Computed values

rVV10 run on Ga2In2P3As [Amm2], Ti substitutional on In, 1 in 8 finished: computed largest spacing between adjacent energy levels near the Fermi level = 0.637 eV, computed energy separation between the highest filled and lowest empty states = 0.000 eV
HSE run on Sc7Ge2Te2 [Imm2], neutral Te vacancy (7-fold site), 33-atom cell finished: DOS within ~0.4 eV of EF = 0.642 states/eV per atom
GGA-PBEsol run on CdZn3Ca8Si4 [Pm-3m] finished: volume per atom = 23.0 Å³ per atom
PET-OMat-S (machine-learned potential) run on Cr4WSc [F-43m], neutral Cr vacancy, 24-atom cell, from the pure elements finished: formation energy = 2.65 eV